With DFT (r2SCAN), we obtain for monoclinic Cs2Ag3I2Br3 (C2/m, No. 12) an electron effective mass of 0.32 m0.